Calculated properties

With HISS, we obtain for a manganese atom occupying a copper lattice site (Mn_{Cu}) (site 2 of 2) in Y2Cu2Te in P-6m2 (Mn doping level: 25%) (remark: doubtful) a cell spin magnetic moment of 3.618 Bohr magnetons. With r2SCAN, we obtain for a rhenium atom occupying a tungsten lattice site (Re_{W}) in WAlO4 in C2/m (substituted fraction x = 1/6) a cell spin magnetic moment of 1 Bohr magnetons and a highest spin magnetic moment among all atomic sites of 0.453 Bohr magnetons.